PBE predicts that RuCuAl4 [P4/nmm] (-1% biaxial strain in the (001) plane) (remark: without LO-TO splitting) has a highest Γ-point phonon frequency of 317 cm^-1.